First-principles data

[r2SCAN+rVV10] pristine Cu(111), reaction PhCOOH → C7H5O2* + H* (by C-H scission; PhCOOH = benzoic acid), 0.88 nm² cell: Bader charge of the reacting Cu atom at the transition state = 0.18 e, Bader charge of the reacting C atom at the transition state = -0.18 e, Bader charge of the reacting H atom at the transition state = -0.09 e